Sn₄SiGe₅ in #160, at 2 GPa; PBEsol; softest optical mode frequency at q = 0 (negative if unstable) 25.89 cm⁻¹